Computed values

With r²SCAN, we obtain for a selenium atom occupying a nitrogen lattice site in c-boron nitride a shortest Se–B bond length, q = +1 of 1.83 angstrom and a selenium displacement from the lattice site in the +1 charge state of 0.00 angstrom.